With rev-vdW-DF2, we obtain for the band of the C-C stretch of CH3 bonded to C (mixed with the N-C stretch of CH2 bonded to C and N; the lower in wavenumber of 2 such; one mode per cell) at the reacting site before the step (O)2Hf(NEtMe)2* + H2O → (O)2Hf(NEtMe)(OH)* + HNEtMe (earlier: Hf(NEtMe)4 binds at O-H and loses NEtMe as HNEtMe, then the grafted group loses NEtMe as HNEtMe to another O-H) on amorphous SiO2 with 4.1 OH per nm² (1.5 nm² cell) (remark: one small patch, and a learned potential made the glass) a d_avg of the bonds involved in the stretching mode of 1.530 Å.